First-principles data

Compound	Space group	Method	Atomic volume [Å^3/atom]
Ba2PuTcO6	Fm-3m	r2SCAN+U	15.1
Fr2BiCuBr6	Fm-3m	r2SCAN+rVV10	33.2
NaInOS	Pmc21	r2SCAN meta-GGA	21.3
Ag<sub>2</sub>As<sub>3</sub>Se<sub>6</sub>	C2/m	r2SCAN meta-GGA	22.5
CrMnAl24	C2/m	r2SCAN meta-GGA	16.0
Cu9Ga2Ge	P4/mmm	r2SCAN meta-GGA	12.2
Fe3CrV4O16	C2	r2SCAN+U	12.0
CaZn9In2	R-3m	r2SCAN meta-GGA	17.2